Calculated properties

r2SCAN run on PdCd2Ga (F-43m, No. 216) finished: volume = 17.8 Å³/atom
r2SCAN run on rhodium(III) oxide(II), (100) surface finished: surface energy = 1.57 J/m2
HSE06+D3 run on In2PbTe (I-42d) finished: computed band gap = 0.00 eV
r2SCAN run on Ho6Cu16Al7 (Fm-3m) (remark: 4f levels left out) finished: computed band gap = 0.00 eV